formula, symmetry, theory, remark, enthalpy of formation [eV atom⁻¹]
orthorhombic TiCoPtAl, #51, SevenNet-0 (machine-learned potential), -, -0.7
triclinic C₂₈H₂₄N₂O₄Se₄, #2, LDA, doubtful: it includes the strain energy of another functional's geometry, -0.1
tetragonal CaAgZnSi₂, #119, r2SCAN, -, -0.3
triclinic Ta₂Se₈ICl, #1, rev-vdW-DF2, -, -0.5